Simulation summary

1. Cs2LaBiS4 (P2/m): r2SCAN+rVV10 mean Cs Bader volume 36.8 Å^3, mean La Bader volume 21.4 Å^3, mean Bi Bader volume 22.9 Å^3, mean S Bader volume 32.9 Å^3
2. tetragonal Mg3RhPt2 (No. 123): r²SCAN mean Mg Bader volume 5.0 Å^3, mean Rh Bader volume 24.1 Å^3, mean Pt Bader volume 25.8 Å^3
3. monoclinic TlMgVBr6 (No. 5): r2SCAN+U+rVV10 mean Tl Bader volume 32.5 Å^3, mean Mg Bader volume 5.9 Å^3, mean V Bader volume 10.4 Å^3, mean Br Bader volume 37.6 Å^3
4. monoclinic Zr4Co2In3Sn2 (No. 10): r²SCAN mean Zr Bader volume 15.9 Å^3, mean Co Bader volume 16.8 Å^3, mean In Bader volume 24.9 Å^3, mean Sn Bader volume 26.2 Å^3
5. orthorhombic Yb4Ge3O9F6 (No. 63): r²SCAN mean Yb Bader volume 11.9 Å^3, mean Ge Bader volume 7.1 Å^3, mean O Bader volume 13.6 Å^3, mean F Bader volume 14.1 Å^3
6. tetragonal Ti2AgZn (No. 123): r²SCAN mean Ti Bader volume 12.5 Å^3, mean Ag Bader volume 21.2 Å^3, mean Zn Bader volume 18.8 Å^3
7. tetragonal SrAg2Ga2 (No. 129): r²SCAN mean Sr Bader volume 19.7 Å^3, mean Ag Bader volume 24.2 Å^3, mean Ga Bader volume 20.6 Å^3
8. monoclinic C4H5O2N3 (No. 4): r2SCAN+rVV10 mean C Bader volume 7.6 Å^3, mean H Bader volume 3.1 Å^3, mean O Bader volume 16.5 Å^3, mean N Bader volume 13.2 Å^3